First-principles data

Q: What does r2SCAN give for ScIrH3 (P4/mbm)?
A: The modulus of rigidity (G) is 17 GPa and the elastic modulus is 50 GPa.

Task: estimate the r2SCAN result for CsLiMgH4 (P21/m).
Answer: mass density 2.29 g/cc, energy above the convex hull of competing phases 38 meV/atom and cohesion energy 2.24 eV per atom